compound & space group & method & formation energy [eV per atom] & lab value \\
\hline
ZnHfRuO$_{6}$ & P6$_{3}$22, #182 & DFT (r2SCAN) & -1.9 & - \\
wurtzite CdTe & P6$_{3}$mc, #186 & HSEsol & -0.5 & CdTe (cubic, F-43m): formation enthalpy -100.8 kJ/mol (298 K) \\